According to rev-vdW-DF2//r2SCAN+rVV10, MoO2Cl2 adsorbed on a full inhibitor layer of phenylphosphonic acid (bound by PhPO3H2 + OH* → PC6H6O3* + H2O; 3.4 per nm²) on amorphous SiO2 surface with an OH density of 4.1 nm⁻² (A = 1.45 nm² per cell) (remark: not checked against measurements; one patch of a glass that a learned potential made; the slab has a lower form) has a molecular adsorption energy (negative if bound) of -0.91 eV. At the r2SCAN+rVV10 level, the reaction [C6H4FN]H* + Hf(NMe2)4 → [C6H4FN]Hf(NMe2)3* + HNMe2 (Hf(NMe2)4 = tetrakis(dimethylamido)hafnium) at a full inhibitor layer of FC6H4NH2 (bound by FC6H4NH2 + OH* → C6H5NF* + H2O; 3.3 per nm²), less one molecule per cell, on amorphous HfO2 surface with an OH density of 6.7 nm⁻² (A = 1.19 nm² per cell) (remark: one patch of a glass that a learned potential made) shows a TS H···N distance, shorter reacting contact of 1.31 angstrom, a reacting H-N distance at the transition state (longer of two) of 1.36 angstrom, a TS Hf···N distance, shorter reacting contact of 2.21 angstrom and a reacting Hf-N distance at the transition state (longer of two) of 2.37 angstrom. According to transition-state theory on r2SCAN+rVV10, the reaction RuO4 → RuO3* + O* at a full inhibitor layer of octylphosphonic acid (bound by OctPO3H2 → PC8H18O3* + ½ H2; 5.7 per nm²) on bare Ru(0001) (1.57 nm² cell, gas at 10 Pa) (remark: not checked against measurements; from a constrained structure, not a true saddle; its electronic state is in doubt; the final products' energy is unknown; the top may be a constrained point on the way into the layer; with estimated vibrations) has a log10 of the net rate per site in s⁻¹ at 150 °C, ignoring competing reactions of -21.5, a log10 of the net rate per site in s⁻¹ at 250 °C, ignoring competing reactions of -17.2 and a log10 of the net rate per site in s⁻¹ at 350 °C, ignoring competing reactions of -14.3. According to transition-state theory on optB88-vdW//r2SCAN+rVV10, tris(dimethylamino)silane adsorbed on a full inhibitor layer of aniline (bound by aniline → C6H6N* + ½ H2; 2.7 per nm²), less one molecule per cell, on bare W(110) (1.48 nm² cell) (remark: not checked against measurements; with estimated vibrations) has an Arrhenius activation energy of molecular desorption at 250 °C of 1.07 eV, a 150 °C rate constant for desorption as the intact molecule, as log10(k/s⁻¹) of 5.6, a 250 °C rate constant for desorption as the intact molecule, as log10(k/s⁻¹) of 8.1 and a 350 °C rate constant for desorption as the intact molecule, as log10(k/s⁻¹) of 9.7. At the optB88-vdW//r2SCAN+rVV10 level, bis(ethylcyclopentadienyl)ruthenium adsorbed on a full inhibitor layer of (dimethylamino)dimethyl(octyl)silane (bound by SiMe2(nOct)(NMe2) → SiC12H28N* + ½ H2; 1.1 per nm²), less one molecule per cell, on clean TiN(100) surface (A = 1.78 nm² per cell) (remark: not checked against measurements; its electronic state is in doubt) shows a molecular adsorption energy (negative if bound) of -1.41 eV. At the optB88-vdW//r2SCAN+rVV10 level, the reaction Ru(EtCp)2 → C14H17Ru* + H* (by C-H scission; Ru(EtCp)2 = bis(ethylcyclopentadienyl)ruthenium) at a full inhibitor layer of 1,2-ethanedithiol (bound by ethanedithiol → C2H5S2* + ½ H2; 6.1 per nm²), less one molecule per cell, on bare Cu(111) (1.48 nm² cell) (remark: not checked against measurements; the inhibitors move aside, over an unknown barrier; the reference layer relaxed to a lower form) shows a transition-state energy referenced to the reactants at infinite separation of 0.90 eV, an energy barrier with respect to the adsorbed state of 1.95 eV, an increase in TS energy caused by the inhibitor, relative to the uninhibited surface, each at its best site of 0.73 eV and an adsorbed-product state energy with respect to the isolated reactants of 0.69 eV.